- CrRu3 (P-6m2), Mo substituting for Cr, 1 in 9: HSE06 hybrid DFT (remark: doubtful: the cells may differ in a second way, such as a distortion that only some of them made, so their differences needn't come from the stated change) substitution energy -1.57 eV
- Pd2AuSnSb (P3m1), Pb substituting for Sn, 1 in 6: optB88-vdW (remark: doubtful: it includes the strain energy of another functional's geometry) substitution energy 0.41 eV
- TiS2I2, Cl substituting for S (site 1 of 2) in a sheet, 1 in 12: r2SCAN+D3(BJ) (remark: doubtful: it includes the strain energy of another functional's geometry) substitution energy 0.25 eV
- thortveitite-type In2Ge2O7 (C2/m), W substituting for In, 1 in 6: r2SCAN+rVV10 substitution energy 2.09 eV
- CoCuAl (F-43m), Pt-on-Cu substitution (Pt_Cu), 1/8 substitution: DFT (PBEsol) (remark: doubtful) substitution energy -1.14 eV
- Y4CSeS2 (P2/m), Br-on-S substitution (Br_S) (site 2 of 2), 1/8 substitution: r2SCAN meta-GGA substitution energy 1.13 eV
- AgCuAl6 (Fm-3m), Mn-on-Cu substitution (Mn_Cu), 1/4 substitution: DFT-LDA (remark: doubtful: it includes the strain energy of another functional's geometry) substitution energy 0.09 eV
- Mg3Cd2Zn3S8 (Pm), Ga-on-Mg substitution (Ga_Mg) (site 3 of 3), 1/6 substitution: DFT-LDA (remark: doubtful: it includes the strain energy of another functional's geometry) substitution energy 2.73 eV
- Hf2SnS4Se2 (P3m1), Bi substituting for S (site 4 of 4), 1 in 16: rVV10 substitution energy 3.32 eV
- anorpiment (As2S3) (P-1), Br substituting for S (site 5 of 6), 1 in 24: DFT-LDA (remark: doubtful: it includes the strain energy of another functional's geometry) substitution energy 0.34 eV
- beta-aluminium titanate (Cmcm), Cu-on-Al substitution (Cu_Al), 1/12 substitution: r2SCAN meta-GGA substitution energy 7.64 eV
- Ba5SbP2 (Fmmm), As-on-P substitution (As_P), 1/8 substitution: DFT (PBEsol) substitution energy -0.10 eV